Rb₂LiYSb₂ (space group Ibam, orthorhombic) by r2SCAN+rVV10 -> magnitude of e²qQ/h at the Sb site 148 MHz, Sb NQR frequency ν_NQR (highest line) 43.8 MHz
HgCrCl₃ (space group R3̄, rhombohedral) by r2SCAN+U+rVV10 -> magnitude of e²qQ/h at the Cl site 25.5 MHz, Cl NQR frequency ν_NQR (highest line) 12.9 MHz
CsSrBr₃ (space group Pnma, orthorhombic) by r2SCAN+rVV10 -> magnitude of e²qQ/h at the Sr site 4.08 MHz, Sr NQR frequency ν_NQR (highest line) 0.643 MHz
Ti2OsPtSb2 (space group I-42d) by DFT-r2SCAN -> magnitude of e²qQ/h at the Sb site 101 MHz, Sb NQR frequency ν_NQR (highest line) 27.4 MHz
RbSrMnI5 (space group C2/c) by r2SCAN+U+rVV10 -> magnitude of e²qQ/h at the Sr site 35.7 MHz, Sr NQR frequency ν_NQR (highest line) 5.93 MHz, Vzz(Mn) -1.26 ×10²¹ V/m², quadrupole asymmetry parameter for manganese 0.37, magnitude of e²qQ/h at the Mn site 10.1 MHz, Mn NQR frequency ν_NQR (highest line) 2.95 MHz
BaDy₂CuO₅ (space group Pnma, orthorhombic) by r2SCAN+U -> magnitude of e²qQ/h at the Cu site 72.4 MHz, Cu NQR frequency ν_NQR (highest line) 36.2 MHz
K2CuBr4 (space group P4/mmm) by r2SCAN+U+rVV10 -> magnitude of e²qQ/h at the Cu site 26.1 MHz, Cu NQR frequency ν_NQR (highest line) 13.0 MHz, Vzz(Br) 28.1 ×10²¹ V/m², quadrupole asymmetry parameter for bromine 0.24, magnitude of e²qQ/h at the Br site 210 MHz, Br NQR frequency ν_NQR (highest line) 106 MHz
CsNa₂VSe₄ (space group I4̄2m, tetragonal) by r2SCAN+rVV10 -> magnitude of e²qQ/h at the Na site 3.11 MHz, Na NQR frequency ν_NQR (highest line) 1.56 MHz, Vzz(V) -0.80 ×10²¹ V/m², quadrupole asymmetry parameter for vanadium 0.00, magnitude of e²qQ/h at the V site 1.01 MHz, V NQR frequency ν_NQR (highest line) 0.216 MHz
CuAm3GeS7 (space group P63) by DFT-r2SCAN -> magnitude of e²qQ/h at the Ge site 13.2 MHz, Ge NQR frequency ν_NQR (highest line) 2.20 MHz
Ni₂CuAl (space group Cmmm, orthorhombic) by DFT-r2SCAN -> magnitude of e²qQ/h at the Cu site 6.89 MHz, Cu NQR frequency ν_NQR (highest line) 3.47 MHz, Vzz(Al) -0.43 ×10²¹ V/m², quadrupole asymmetry parameter for aluminum 0.37, magnitude of e²qQ/h at the Al site 1.54 MHz, Al NQR frequency ν_NQR (highest line) 0.449 MHz
Ti₄GaAlO₂ (space group P6̄m2, hexagonal) by DFT-r2SCAN -> magnitude of e²qQ/h at the Al site 13.1 MHz, Al NQR frequency ν_NQR (highest line) 3.92 MHz, Vzz(O) -0.37 ×10²¹ V/m², quadrupole asymmetry parameter for oxygen 0.00, magnitude of e²qQ/h at the O site 0.229 MHz, O NQR frequency ν_NQR (highest line) 0.069 MHz
MgAs₂I₈ (space group P1̄, triclinic) by r2SCAN+rVV10 -> magnitude of e²qQ/h at the As site 67.9 MHz, As NQR frequency ν_NQR (highest line) 35.6 MHz
BaBiCoO₄ (space group P1̄, triclinic) by r2SCAN+U -> magnitude of e²qQ/h at the Bi site 695 MHz, Bi NQR frequency ν_NQR (highest line) 114 MHz, Vzz(Co) 11.7 ×10²¹ V/m², quadrupole asymmetry parameter for cobalt 0.19, magnitude of e²qQ/h at the Co site 119 MHz, Co NQR frequency ν_NQR (highest line) 25.4 MHz
CuZn₂Ga (space group Pmmn, orthorhombic) by DFT-r2SCAN -> magnitude of e²qQ/h at the Zn site 9.60 MHz, Zn NQR frequency ν_NQR (highest line) 2.88 MHz, Vzz(Ga) 3.03 ×10²¹ V/m², quadrupole asymmetry parameter for gallium 0.19, magnitude of e²qQ/h at the Ga site 12.5 MHz, Ga NQR frequency ν_NQR (highest line) 6.30 MHz
SrNi₄Ge₄ (space group I4/m, tetragonal) by DFT-r2SCAN -> magnitude of e²qQ/h at the Ni site 5.20 MHz, Ni NQR frequency ν_NQR (highest line) 2.81 MHz, Vzz(Ge) 6.91 ×10²¹ V/m², quadrupole asymmetry parameter for germanium 0.53, magnitude of e²qQ/h at the Ge site 32.8 MHz, Ge NQR frequency ν_NQR (highest line) 5.33 MHz
NaNi2P3O10 (space group P21/m) by r2SCAN+U -> magnitude of e²qQ/h at the Ni site 3.90 MHz, Ni NQR frequency ν_NQR (highest line) 2.03 MHz
TlPbAlF₆ (space group Imma, orthorhombic) by DFT-r2SCAN -> magnitude of e²qQ/h at the Al site 9.03 MHz, Al NQR frequency ν_NQR (highest line) 2.71 MHz
CoPd₂O₆ (space group P3̄1m, trigonal) by r2SCAN+U+rVV10 -> magnitude of e²qQ/h at the O site 3.04 MHz, O NQR frequency ν_NQR (highest line) 0.912 MHz
BaNiAl₆ (space group P4/mmm, tetragonal) by DFT-r2SCAN -> magnitude of e²qQ/h at the Ni site 3.80 MHz, Ni NQR frequency ν_NQR (highest line) 1.90 MHz
K2LiBe2F7 (space group P-421m) by DFT-r2SCAN -> magnitude of e²qQ/h at the Li site 0.145 MHz, Li NQR frequency ν_NQR (highest line) 0.072 MHz, Vzz(Be) 0.32 ×10²¹ V/m², quadrupole asymmetry parameter for beryllium 0.44, magnitude of e²qQ/h at the Be site 0.410 MHz, Be NQR frequency ν_NQR (highest line) 0.211 MHz
KAlMo₂O₈ (space group P3̄m1, trigonal) by DFT-r2SCAN -> magnitude of e²qQ/h at the Al site 0.419 MHz, Al NQR frequency ν_NQR (highest line) 0.126 MHz, Vzz(Mo) 2.41 ×10²¹ V/m², quadrupole asymmetry parameter for molybdenum 0.00, magnitude of e²qQ/h at the Mo site 1.28 MHz, Mo NQR frequency ν_NQR (highest line) 0.385 MHz
C12H14BrCuN2 (space group P-1) by r2SCAN+rVV10 -> magnitude of e²qQ/h at the Br site 82.9 MHz, Br NQR frequency ν_NQR (highest line) 41.8 MHz
CaNbVO₆ (space group P3̄1c, trigonal) by DFT-r2SCAN -> magnitude of e²qQ/h at the Nb site 22.6 MHz, Nb NQR frequency ν_NQR (highest line) 3.77 MHz, Vzz(V) -0.82 ×10²¹ V/m², quadrupole asymmetry parameter for vanadium 0.00, magnitude of e²qQ/h at the V site 1.04 MHz, V NQR frequency ν_NQR (highest line) 0.222 MHz
KAsH₂ (space group Pmmn, orthorhombic) by DFT-r2SCAN -> magnitude of e²qQ/h at the As site 240 MHz, As NQR frequency ν_NQR (highest line) 128 MHz, Vzz(H) 1.44 ×10²¹ V/m², quadrupole asymmetry parameter for hydrogen 0.19, magnitude of e²qQ/h at the H site 0.099 MHz, H NQR frequency ν_NQR (highest line) 0.079 MHz